First-principles data

Task: estimate the r2SCAN+rVV10 result for InGaAlSb3 [P3m1, No. 156].
Answer: computed band gap 0.2 eV

Experiment gives GeTe (R3m) a hole mass of 0.3 m_e (2e+20 carriers per cm³, density-of-states).
Q: What does GGA-PBEsol give for α-GeTe [R3m] (+0.8% biaxial strain in the (11-20) plane)?
A: The hole mass (harmonic mean over directions) is 0.135 m_e, the energy relative to the unstrained cell is 0.998 meV/atom and the mean in-plane stress, positive in tension is 0.747 GPa.

Q: What does PET-OMat-S+D3(BJ) (machine-learned potential) give for Hf2ZrTiS8 [P2/m, No. 10] (+3% uniaxial deformation along [010]) (remark: without LO-TO splitting)?
A: The highest zone-center phonon frequency is 342 cm-1.

Task: estimate the HSE06@PBE result for Ga3AlP4 [Cm, No. 8].
Answer: computed band gap 2.2 eV

Q: What does GGA-PBE give for MgZnSe2 [Pmc2_1, No. 26]?
A: The formation energy is -1.0 eV/atom.

When unstrained GaN (P63mc) is measured, the electronic permittivity is 5.3. When unstrained GaN (wurtzite, P63mc) is measured, the refractive index is 2.33 (visible range).
Task: estimate the GGA-PBEsol result for GaN (biaxial ε_∥ = -0.5%, (0001) plane).
Answer: lowest optical phonon at the zone centre (negative if imaginary) 136.7 cm⁻¹, mean electronic relative permittivity 5.810 and long-wavelength refractive index (mean over directions) 2.410

Q: What does LDA (VWN) give for Zn2BiBr [R3m, No. 160]?
A: The density of states within about 0.2 eV of the Fermi level is 0.172 states/eV per atom.

Q: What does GGA-PBEsol give for CuGaSSe [Cc, No. 9]?
A: The lattice constant a is 7.706 Å, the lattice constant b is 7.707 Å, the lattice constant c is 6.623 Å, the density is 5.051 g/cm³, the mean distance to the nearest neighbour is 2.311 Å and the β of the conventional cell is 125.2 °.